DFT results

amorphous HfO2 with 6.7 OH/nm², inhibitor layer of dichlorodimethylsilane (bound by SiMe2Cl2 + H* → SiC2H6Cl* + HCl), 1.19 nm² cell, 0.8 molecules per nm² by r2SCAN+rVV10 (remark: one patch of a glass that a learned potential made) => mean Si–O bond distance between adsorbate and surface 1.61 angstrom, mean Q_Bader of a molecule's largest adsorbed fragment 0.83 e, change in surface dipole moment per simulation cell from the uninhibited surface (positive when its positive end faces outward) -0.24 e Å